DFT-LDA predicts that tetragonal ordered ZnSe0.5S0.5 (space group P-4m2, #115) (1 + 1 superlattice) has an average electron effective mass of 0.11 m0.
r2SCAN meta-GGA predicts that tetragonal Nb5RuGe2 (space group P-4m2, #115) has a lattice parameter along the a axis of 5.082 angstrom, a unit-cell parameter c of 5.054 angstrom, a D_calc of 9.044 g/cm³, a mean nearest-neighbour distance of 2.605 angstrom and a mean Ge–neighbor distance (12 nearest neighbors) of 2.836 angstrom.
HSE06 hybrid DFT gives trigonal Cs3Rb3TeSe5 (space group P31m, #157) (2 + 2 superlattice) a calculated energy band gap of 1.9 eV.
BEEF-vdW gives orthorhombic NiRuAl3 (space group Cmmm, #65) (1 + 1 superlattice) a mean density of states in a window of roughly ±0.4 eV centred on EF of 0.467 states/eV per atom.
PET-MAD-S 1.6 (machine-learned potential) gives orthorhombic Nb5Cu (space group Cmmm, #65) a formation enthalpy of 0.1 eV atom⁻¹.
PET-OMat-S (machine-learned potential) gives tetragonal MnNi2Pd2Cu3 (space group P4/mmm, #123) (2 + 2 superlattice) (remark: not the ground state) an elastic constant C44 of 97.90 GPa, a Poisson's ratio (Voigt–Reuss–Hill average) of 0.335, a speed of sound (longitudinal, polycrystalline) of 4.744 km/s, a transverse wave speed cT in a polycrystalline solid of 2.362 km/s and an elastic Debye temperature θD of 338.8 K.
r2SCAN+SOC gives tetragonal Ti4IrCu (space group P4/mmm, #123) a volume per atom of 15 Å³ per atom.
BEEF-vdW predicts that tetragonal Co2HfSiGe (space group I4mm, #107) (3 + 3 superlattice) has a volume per atom of 14 Å³ per atom.
r2SCAN+rVV10 gives a sheet of Sb2S2Te (two layers, parallel, S over S) a binding energy per unit area between the two layers of 0.158 J m⁻².
r2SCAN meta-GGA gives zinc-blende cobalt mononitride (remark: doubtful) a formation enthalpy of 0.1 eV atom⁻¹.
PBEsol+DMFT predicts that monoclinic Ni3Cu (space group C2/m, #12) has a largest local d moment surviving at long times in the paramagnet of 0.315 μB, a maximum instantaneous local moment of a d shell of 1.023 μB and a mass enhancement factor of 2.200.
r2SCAN+D3(BJ) predicts that rhombohedral TiPt2Se3S3 (space group R-3, #148) (2 + 2 superlattice) has a hole conductivity effective mass (directional harmonic mean) of 1.324 m0.
HSE06 hybrid DFT predicts that orthorhombic CuAgP2N4 (space group P2221, #17) (2 + 2 superlattice) has a D_calc of 5.819 g/cm³, a mean nearest-neighbour distance of 1.789 angstrom, a lattice parameter along the a axis of 4.686 angstrom, a unit-cell edge length b of 7.514 angstrom, a unit-cell parameter c of 4.691 angstrom and a mean Cu–neighbor distance (4 nearest neighbors) of 2.230 angstrom.
HSE06 hybrid DFT predicts that KNaYb2Se4 (space group P-3m1) (2 + 2 superlattice) has a volume per atom of 27 Å³ per atom.
DFT (PBEsol) predicts that β-divanadium nitride has a mean density of states in a window of roughly ±0.4 eV centred on EF of 0.602 states/eV per atom.
HSE06 hybrid DFT gives tetragonal ordered RbSr0.5Ca0.5P (space group P-4m2, #115) an average electron effective mass of 0.27 m0.